Calculated properties

| Formula | System | Theory | Remark | Result |
|---|---|---|---|---|
| Ru(0001) with 0.25 ML of O in hcp hollows, (2×2) | band of the Ru-C stretch of CH bonded to two C and Ru (mixed with the antisymmetric Ru-C stretch of C bonded to two C and three Ru; one mode per cell) at the reacting site after the step RuCp2 → C10H9Ru* + H* (RuCp2 dissociates at a C-H bond of a ring), A_cell = 1.0 nm² | r2SCAN+rVV10 | such values missed their lab check in r2SCAN+rVV10; the product may have lower forms | harmonic wavenumber 461 cm^-1; harmonic frequency with H replaced by D 447 cm^-1 |
| CoSi2(111) with Si–Co–Si trilayer termination and 8.2 Br atoms nm⁻² adsorbed on the initially clean surface | removal of one surface atom as CoBr3(g), A = 1.10 nm² per surface cell | RPBE//r2SCAN+rVV10 | not checked against measurements; an upper bound | energy required for removal at the least strongly held site found, any ligands being taken from the surface 4.18 eV |